First-principles data

HISS run on m-hafnium dioxide, Au(Hf) defect, total magnetization (μB): 0 for q = +1, 1 for q = 0, metastable minimum for q = 0 (remark: one charge is never the lowest (negative U); such values missed their lab check) finished: emission FWHM at 0 K for electron capture in charge state +1 = 0.66 eV
DD-r2SCAN run on 4H-SiC (space group P63mc), interstitial H, net spin 1 μB at charge 0 and 0 μB at charge -1, in a metastable form at charge -1 (remark: one charge is never the lowest (negative U); such values missed their lab check) finished: emission FWHM at 0 K for electron capture in charge state 0 = 0.53 eV, PL FWHM (0 K, hole capture, initial charge -1) = 0.48 eV
r2SCAN meta-GGA run on beta-silicon nitride, nearest-neighbor Ge(Si)–V(N) pair, N site with 3 Si ligands, mean bond length 1.74 Å, net spin moment 0 μB when the charge is -1 and 1 μB when it is -2, metastable geometry at charge -1 (remark: such values missed their lab check) finished: PL FWHM (0 K, hole capture, initial charge -2) = 0.57 eV